Simulation summary

Task: estimate the a collision-limit estimate on ωB97M-V//PBE0-D3(BJ) result for the gas-phase reaction GeMe3(OtBu) → GeMe2(OtBu) + Me (remark: not checked against measurements).
Answer: log10 of an upper bound on the high-pressure rate constant in s⁻¹ (200 °C) -17.9, log10 of an upper bound on the high-pressure rate constant in s⁻¹ (300 °C) -11.5 and log10 of an upper bound on the high-pressure rate constant in s⁻¹ (400 °C) -7.1

Task: estimate the transition-state theory on ωB97M-V//r²SCAN+rVV10 result for the reaction O-H* + AsH3 → O-AsH2* + H2 on non-crystalline HfO2 with 6.7 surface OH groups per square nanometer (10 Pa gas pressure, 1.19 nm² cell) (remark: r2SCAN+rVV10 missed its lab check on sticking probabilities; a lower path may exist; one patch of a glass that a learned potential made; with estimated vibrations).
Answer: Arrhenius activation energy of the reaction from the adsorbed state (250 °C) 2.53 eV, log10 of the rate constant of the reaction from the adsorbed state in s⁻¹ (250 °C) -12.6, log10 of the reverse rate constant in s⁻¹ (250 °C) -1.7 and log10 of the reaction probability per collision (250 °C) -22.8

Q: What does binary-encounter-Bethe (BEB) theory on Hartree-Fock orbitals with an ωB97M-V threshold give for gaseous TaOF2 (name: difluorooxotantalum) (remark: not checked against measurements; Hartree-Fock's electronic state may differ from DFT's)?
A: The electron-impact ionization rate coefficient (Maxwellian electrons, kT = 2 eV) is 1e-16 m³/s, the electron-impact ionization rate coefficient (Maxwellian electrons, kT = 3 eV) is 8.4e-16 m³/s, the electron-impact ionization rate coefficient (Maxwellian electrons, kT = 5 eV) is 6e-15 m³/s and the electron-impact ionization rate coefficient (Maxwellian electrons, kT = 10 eV) is 3.6e-14 m³/s.

Task: estimate the RPBE//r²SCAN+rVV10 result for the reaction nPrCOOH → C4H7O2* + H* (by O-H scission; nPrCOOH = butanoic acid) on bare Cu(111) (0.88 nm² cell) (remark: r2SCAN+rVV10 missed its lab check on barriers).
Answer: activation barrier (from the adsorbed state) 0.95 eV and transition-state energy (relative to the separated reactants) 1.21 eV

Task: estimate the HSE06-D3(BJ)//r²SCAN+rVV10 result for the reaction O-H* + WCl5 → O-WCl4* + HCl at a full inhibitor layer of aniline (bound by aniline + OH* → C6H6N* + H2O; 4.5 per nm²) on non-crystalline Al2O3 with 7.2 surface OH groups per square nanometer (1.11 nm² supercell) (remark: not checked against measurements; from a constrained structure, not a true saddle; its electronic state is in doubt; one patch of a glass that a learned potential made; the slab has a lower form).
Answer: activation barrier (from the adsorbed state) 3.06 eV

Q: What does ωB97X-D3(BJ) give for gaseous SiH2MeCl⁺ (doublet, cation of: chloro(methyl)silane)?
A: The H-Si-H angle is 121 degrees.

Task: estimate the rev-vdW-DF2 result for the surface reaction CH3N(CH)CH3* + O* ⟶ CH3N(C)CH3* + OH* on the Ru(0001) slab (remark: this method missed its lab check).
Answer: activation barrier from the separately adsorbed reactants 1.25 eV

Q: What does HSE06 (partly with r²SCAN force constants) + T-matrix and Boltzmann transport give for substitutional Be (Be_Ge) in α-germanium (1×10²⁰ cm⁻³ of defects in the -2 charge state, neglecting phonon-carrier scattering) (remark: the same calculation in r2SCAN missed its lab check on dopants that give free carriers; from a small supercell, whose images affect the defect strongly)?
A: The mean phonon-defect scattering rate from the force-constant change alone (0.5 THz) is 0.0084 ns⁻¹, the mean phonon-defect scattering rate from the force-constant change alone (1 THz) is 0.15 ns⁻¹, the mean phonon-defect scattering rate from the force-constant change alone (1.5 THz) is 0.94 ns⁻¹, the mean phonon-defect scattering rate from the force-constant change alone (2 THz) is 5.7 ns⁻¹, the mean phonon-defect scattering rate from the force-constant change alone (3 THz) is 9.4 ns⁻¹ and the mean phonon-defect scattering rate from the force-constant change alone (4 THz) is 7.0 ns⁻¹.

Task: estimate the HSE06 on r²SCAN+rVV10 geometries result for tetragonal P42/nmc ZrO2 with Si substituting 6.25% of the cations (lattice-matched to the polar phase's (001) plane under -1% biaxial strain, own minimum-energy orientation, cation disorder from a single Zr30Si2O64 SQS) (remark: not checked against measurements; the tetragonal cell is distorted, and is tetragonal only on average).
Answer: calculated band gap (counting any defect levels) 5.82 eV

Task: estimate the r²SCAN+rVV10 result for Au(111) with adsorbed AlCl3 and no other surface species or termination layer (adsorbed without dissociation, 0.86/nm²) (remark: this method missed its lab check; the real surface's reconstruction is left out).
Answer: adsorption energy (against half a free Al2Cl6 molecule) -0.58 eV

Q: What does B2GP-PLYP-D3(BJ)//ωB97X-D3(BJ) give for the gas-phase dissociative ionization e⁻ + AlMe2(OAc) → AlMe(OAc)⁺ + CH3 + 2 e⁻ (remark: not checked against measurements)?
A: The thermochemical threshold energy at 0 K is 9.57 eV.

Q: What does r²SCAN with half a core hole give for an O atom (neighbours Zn at 2.10 Å (which has 4 O), In at 2.11 Å (4 O), In at 2.28 Å (5 O), In at 2.42 Å (5 O); 2.45 Å from the defect) at an O vacancy (charge 0; the missing O was bonded to 3 In; nearest metals In at 1.7 Å, In at 1.8 Å, In at 2.1 Å, Zn at 3.1 Å and In at 3.2 Å) in amorphous InGaZnO4 (1 eV broadening, energy scale calibrated to ZnO's measured peak) (remark: such values missed their lab check; a learned potential made the glass)?
A: The onset of the O K-edge absorption (where the cross-section reaches 0.25 Mb) is 530.28 eV, the centroid of the O K-edge absorption (over 528 to 548 eV) is 537.85 eV, the peak energy of the O K-edge absorption (1st of 2 peaks) is 532.0 eV and the peak energy of the O K-edge absorption (2nd of 2 peaks) is 537.4 eV.

Q: What does r²SCAN molecular dynamics give for the recoil ejection of C from the surface of bare 4H-SiC(11-20) (10.97 eV primary knock-on atom C in the topmost position, 3 C–Si bonds to the slab, directed along the normal toward vacuum, 1.07 nm² cell, 0 K, one simulation)?
A: The rise of the C (at 4.13 fs) is 0.54 Å, the rise of the C (at 8.68 fs) is 1.07 Å, the rise of the C (at 13.15 fs) is 1.51 Å, the rise of the C (at 19.85 fs) is 2.02 Å, the rise of the C (at 27.96 fs) is 2.51 Å and the rise of the C (at 39.42 fs) is 3.02 Å.

Task: estimate the PW6B95-D3(BJ)//ωB97X-D3(BJ) result for the gas-phase reaction SiCl3(CH2CH2CH3) + SiF(OSiH3)3 → SiFCl2(CH2CH2CH3) + SiCl(OSiH3)3 (second reactant: a molecular model of a fluoride; surface modeled: silica) (remark: not checked against measurements).
Answer: activation enthalpy at 298 K (from separated reactants, singlet path) 152.7 kJ/mol

Q: What does CCSD(T)//ωB97X-D3(BJ) give for gaseous NiClBr (name: bromochloronickel) (remark: not checked against measurements)?
A: The vertical ionization energy is 10.95 eV and the adiabatic electron affinity is 3.11 eV.

Task: estimate the optB88-vdW//r²SCAN+rVV10 result for the reaction O-H* + Ru(cymene)(chd) → O-Ru(chd)(cymene·H)* (Ru(cymene)(chd) = (1,3-cyclohexadiene)(p-cymene)ruthenium) at a full inhibitor layer of (dimethylamino)trimethylsilane (bound by SiMe3(NMe2) + H* → SiC3H9* + C2H7N; 2.8 per nm²) on non-crystalline SiO2 with 4.1 surface OH groups per square nanometer (1.45 nm² supercell) (remark: not checked against measurements; from a constrained structure, not a true saddle; includes a rearrangement of the surface; one patch of a glass that a learned potential made; the slab has a lower form).
Answer: transition-state energy (relative to the separated reactants) 3.44 eV, activation barrier (from the adsorbed state) 4.43 eV and shift of the transition-state energy by the inhibitor (inhibited less uninhibited surface, each at its best site) 3.51 eV